PET-MAD-S 1.6 (machine-learned potential) gives Mg3Pt2AuGa3 (P-62m) (remark: doubtful: it relaxed to a cell whose proportions differ from the given one's by over 8%) a stiffness matrix element C44 of 39.81 GPa, a Hill-averaged Poisson ratio of 0.388, a longitudinal sound velocity v$_{l}$ (polycrystalline) of 3.592 km/s, a polycrystalline shear wave velocity of 1.535 km/s and a Debye temperature derived from elastic moduli of 199.2 K.